Simulation summary

DFT (PBEsol) gives ZnCdMg₂O₄ (space group P3m1) (ordered, space group P3m1, 10% unlike pairs) (remark: doubtful: it includes the strain energy of another functional's geometry) an energy relative to the P3m1 order with 20% unlike pairs of 4.630 meV/atom.